## ZnIn2S4 (P3m1)
r2SCAN+rVV10 results
splitting between the top two valence bands at the VBM: 0.00 eV
closest approach in energy of the next band to the lowest conduction band in the vicinity of the CBM: 1.38 eV
minimum splitting between the top two valence bands near the VBM: 0.00 eV
average effective mass of the heavier carrier: 0.83 m_0
contrast between electron and hole directions: 12.4